First-principles data

When amorphous Nb0.61Zr0.39Ox is calculated with r2SCAN+rVV10 (remark: a learned potential made the glass), the mass density is 4.83 g/cm3.

We ran r2SCAN on Zr–Ti–Al glass (63 at.% Zr, 24 at.% Ti and 13 at.% Al) (remark: a learned potential made the glass) and found that its cv (harmonic, 500 K) is 0.337 J/(g K) and its cv (harmonic, 600 K) is 0.339 J/(g K).

We ran r2SCAN+rVV10 on amorphous Si0.69Al0.17Ca0.14Ox (remark: a learned potential made the glass) and found that its average BEC of Al is 2.66 e, its average BEC of Ca is 2.34 e, its average BEC of O is -1.67 e and its average BEC of Si is 3.17 e.

We ran r2SCAN+rVV10 on amorphous zinc indium tin oxide (Zn0.4In0.34Sn0.26O1.43) (remark: a learned potential made the glass) and found that its cv (harmonic, 100 K) is 0.182 J/(g K), its cv (harmonic, 150 K) is 0.263 J/(g K), its cv (harmonic, 200 K) is 0.325 J/(g K), its cv (harmonic, 250 K) is 0.370 J/(g K), its cv (harmonic, 300 K) is 0.402 J/(g K) and its cv (harmonic, 400 K) is 0.441 J/(g K).